With PBEsol, we obtain for lithium fluoride (+1.6% uniaxial strain along [001]) a lowest optical phonon at the zone centre (negative if imaginary) of 257.8 cm⁻¹, a mean electronic relative permittivity of 2.081, a long-wavelength refractive index (mean over directions) of 1.442 and a birefringence (extraordinary less ordinary index) of 0.004. When unstrained LiF (Fm-3m) is measured, the electronic permittivity is 1.93 (290 K) and the refractive index is 1.392 (at 632.8 nm).